CaNiCuSi2 [I-4m2] by DFT-r2SCAN => ε″ (interband, 3 eV) 12, ε″ (interband, 5 eV) 6.9
Hf₂Ru₅InB₂ [P4/mbm] by DFT-r2SCAN => ε″ (interband, 3 eV) 21, ε″ (interband, 5 eV) 11
SrAl₃Ge [I4mm] by DFT-r2SCAN => ε″ (interband, 3 eV) 20, ε″ (interband, 5 eV) 5.1
MgRh6Ir [Fm-3m] by DFT-r2SCAN => ε″ (interband, 0.5 eV) 189, ε″ (interband, 0.75 eV) 97, ε″ (interband, 1 eV) 61, ε″ (interband, 1.25 eV) 53, ε″ (interband, 1.5 eV) 41, ε″ (interband, 2 eV) 23
Ag3Au4Al2 [C2/m] by DFT-r2SCAN => ε″ (interband, 0.5 eV) 62, ε″ (interband, 0.75 eV) 37, ε″ (interband, 1 eV) 23, ε″ (interband, 1.25 eV) 16, ε″ (interband, 1.5 eV) 20, ε″ (interband, 2 eV) 13
Zr₃Ni₇P₄ [C2/m] by DFT-r2SCAN => ε″ (interband, 3 eV) 15, ε″ (interband, 5 eV) 9.3
V₄W₅Mo₄ [C2/m] by DFT-r2SCAN => ε″ (interband, 3 eV) 22, ε″ (interband, 5 eV) 20
ordered W₀.₂₅Mo₀.₇₅Te₀.₅Se₀.₅S [P3m1] by r²SCAN+rVV10 => ε″ (interband, 3 eV) 14, ε″ (interband, 5 eV) 14
Rh₆Ga₅Sn [Cmmm] by DFT-r2SCAN => ε″ (interband, 0.5 eV) 26, ε″ (interband, 0.75 eV) 13, ε″ (interband, 1 eV) 16, ε″ (interband, 1.25 eV) 17, ε″ (interband, 1.5 eV) 14, ε″ (interband, 2 eV) 14
CaRhBi [Pnma] by DFT-r2SCAN => ε″ (interband, 0.5 eV) 65, ε″ (interband, 0.75 eV) 36, ε″ (interband, 1 eV) 23, ε″ (interband, 1.25 eV) 15, ε″ (interband, 1.5 eV) 9.8, ε″ (interband, 2 eV) 7.9
SrPd₃AgIn [P6̄m2] by DFT-r2SCAN => ε″ (interband, 0.5 eV) 40, ε″ (interband, 0.75 eV) 20, ε″ (interband, 1 eV) 19, ε″ (interband, 1.25 eV) 23, ε″ (interband, 1.5 eV) 18, ε″ (interband, 2 eV) 18
Hf₂PdPt₅ [Pbam] by DFT-r2SCAN => ε″ (interband, 0.5 eV) 0.23, ε″ (interband, 0.75 eV) 0.55, ε″ (interband, 1 eV) 3.4, ε″ (interband, 1.25 eV) 13, ε″ (interband, 1.5 eV) 21, ε″ (interband, 2 eV) 41
Sr₄AgAuN₂ [Amm2] by DFT-r2SCAN => ε″ (interband, 3 eV) 7.9, ε″ (interband, 5 eV) 4.0
MgNi₅Al₄ [P4/mmm] by DFT-r2SCAN => ε″ (interband, 0.5 eV) 47, ε″ (interband, 0.75 eV) 17, ε″ (interband, 1 eV) 9.2, ε″ (interband, 1.25 eV) 8.1, ε″ (interband, 1.5 eV) 7.4, ε″ (interband, 2 eV) 7.8
Ca₂PdGe₃ [P6/mmm] by DFT-r2SCAN => ε″ (interband, 0.5 eV) 24, ε″ (interband, 0.75 eV) 17, ε″ (interband, 1 eV) 12, ε″ (interband, 1.25 eV) 11, ε″ (interband, 1.5 eV) 11, ε″ (interband, 2 eV) 12
YAu₂Si₂ [I4/mmm] by DFT-r2SCAN => ε″ (interband, 3 eV) 18, ε″ (interband, 5 eV) 7.1
Hf₅Sn₂C₃ [R3̄m] by DFT-r2SCAN => ε″ (interband, 3 eV) 14, ε″ (interband, 5 eV) 9.9
Cu3AsS [P21/m] by DFT-r2SCAN => ε″ (interband, 0.5 eV) 57, ε″ (interband, 0.75 eV) 41, ε″ (interband, 1 eV) 24, ε″ (interband, 1.25 eV) 13, ε″ (interband, 1.5 eV) 9.0, ε″ (interband, 2 eV) 4.0
Cu₅Au [P4/mmm] by DFT-r2SCAN => ε″ (interband, 0.5 eV) 39, ε″ (interband, 0.75 eV) 28, ε″ (interband, 1 eV) 12, ε″ (interband, 1.25 eV) 4.6, ε″ (interband, 1.5 eV) 2.6, ε″ (interband, 2 eV) 8.6
MoCrAl [I4mm] by DFT-r2SCAN => ε″ (interband, 3 eV) 24, ε″ (interband, 5 eV) 11
Ca₂Ni₄AlP₃ [P4̄m2] by DFT-r2SCAN => ε″ (interband, 3 eV) 7.6, ε″ (interband, 5 eV) 7.4
Sr₂TaIr₄Ge₃ [P4̄m2] by DFT-r2SCAN => ε″ (interband, 0.5 eV) 31, ε″ (interband, 0.75 eV) 27, ε″ (interband, 1 eV) 22, ε″ (interband, 1.25 eV) 22, ε″ (interband, 1.5 eV) 24, ε″ (interband, 2 eV) 15
Nb₂Pt₃ [Immm] by DFT-r2SCAN => ε″ (interband, 3 eV) 23, ε″ (interband, 5 eV) 13
La₂Co₂SnGeC [Cm] by DFT-r2SCAN => ε″ (interband, 0.5 eV) 35, ε″ (interband, 0.75 eV) 26, ε″ (interband, 1 eV) 24, ε″ (interband, 1.25 eV) 24, ε″ (interband, 1.5 eV) 21, ε″ (interband, 2 eV) 16